## ordered In0.25Al0.75As in #215, Al-site Pd (PdAl), alloy with an ordered atomic arrangement
DFT-HSE06 results
distance from the Pd atom to its nearest neighbour, As (charge -2): 2.47 Å
displacement of the Pd atom from the lattice site (charge -2): 0.05 Å